Simulation summary

| Formula | Case | Theory | Remark | Result |
|---|---|---|---|---|
| (-111)-oriented monoclinic HfO2 after surface hydroxylation (2.3 × 10¹⁴ terminal and 2.3 × 10¹⁴ bridging OH groups/cm²) | N atom (in C16H40N4Ta; bonded to 2 C and Ta; one of 2 alike) of reacted Ta(NtBu)(NEt2)3 (turned into C16H40N4Ta (with H from the slab, on O)), θ = 0.57 nm⁻² | r2SCAN+rVV10 | other products may be lower | length of the N–C bond 1.46 Å; length of the N–Ta bond 2.03 Å; height above the topmost non-hydrogen atom of the adsorbate-free surface 1.7 Å |
| clean α-Al2O3(0001) surface | N atom (bonded to 2 C and Al, and to Al of the surface; one of 3 alike) of intact adsorbed Al(NMe2)3, θ = 0.73 nm⁻² | r2SCAN+rVV10 | partly dissociated, with a bond stretched by over 18% | length of the N–C bond 1.48 Å; length of the N–Al bond 2.13 Å; length of the N-Al bond to the substrate 1.93 Å; height above the topmost non-hydrogen atom of the adsorbate-free surface 2.1 Å |